Simulation summary

RPBE//rev-vdW-DF2 predicts that the reaction PH* → H* + P* on Ru(0001) (remark: not checked against measurements) has a reaction energy with each species adsorbed separately of -0.51 eV.
rev-vdW-DF2 gives the reaction AlHBr* → AlBr* + H* on Mo(110) (remark: this method puts whole depositions too far uphill; a bond is so stretched that an adsorbate may be little more than its pieces) a reaction energy with each species adsorbed separately of -0.22 eV.